Formula	Symmetry	Method	Spin-Hall conductivity (SHC) at the HSE06 level [ħ/e S/cm]	σ_SH (HSE06, spin ∥ spin current) [ħ/e S/cm]
Ir4Os2Mo2TaLi3	Immm, no. 71	HSE06, intrinsic part, bands filled at 300 K	296	93